Calculations on intermetallic Hf₂PdCu₃Al₂ (space group P3m1, no. 156) with r2SCAN yield an average QTAIM charge of Hf of 1.65 e, an average QTAIM charge of Pd of -1.99 e, an average QTAIM charge of Cu of -1.33 e and an average QTAIM charge of Al of 1.35 e.
Calculations on Ba3InNb2O9 (space group P-3m1) with r2SCAN yield an average QTAIM charge of Ba of 1.58 e, an average QTAIM charge of In of 1.98 e, an average QTAIM charge of Nb of 2.66 e and an average QTAIM charge of O of -1.34 e.